Task: estimate the r2SCAN on r2SCAN+rVV10 geometries result for a free-standing (211) film of 5 cation layers cut from antipolar orthorhombic (Pbca) HfO2 (indexed on a 10.0 × 5.2 × 5.0 Å cell, at +1.5% biaxial strain, bare) (remark: not checked against measurements).
Answer: surface energy γ (mean of both faces, relative to the equally strained crystal) 1.45 J/m2, formation energy from unstrained monoclinic (P21/c) bulk 473.9 meV per cation, E_bulk(parent crystal, same strain) − E_bulk(monoclinic P21/c, unstrained) 57.6 meV per cation and magnitude of the vacuum-level step across the film 0.00 eV

Q: What does HSE06 on r2SCAN+rVV10 geometries give for an isolated slab with 6 metal-atom layers built from bulk P21/c Hf₀.₅Zr₀.₅O₂ in the (001) orientation (Hf and Zr in alternate planes, bare) (remark: not checked against measurements)?
A: The surface energy γ (mean of both faces) is 1.54 J/m2, the excess energy over the monoclinic bulk crystal (space group P21/c) is 426.5 meV per cation, the relative energy of the parent bulk polymorph, referenced to bulk monoclinic P21/c is 0.1 meV per cation and the magnitude of the vacuum-level step across the film is 0.10 eV.